| Crystal | Symmetry | System | Functional | Remark | Result |
|---|---|---|---|---|---|
| Fe2Ni7 | P-62m | +1.2% biaxial strain in the (10-10) plane | PET-OMat-S (machine-learned potential) | - | E_strain 3.059 meV atom⁻¹; mean in-plane normal stress in the tension-positive convention 3.625 GPa |
| orthorhombic C₁₀H₆N₄O₄ | Fmmm | at 1 GPa | rVV10 | without LO-TO splitting | maximum zone-center phonon frequency (no LO-TO splitting) 3133 cm-1 |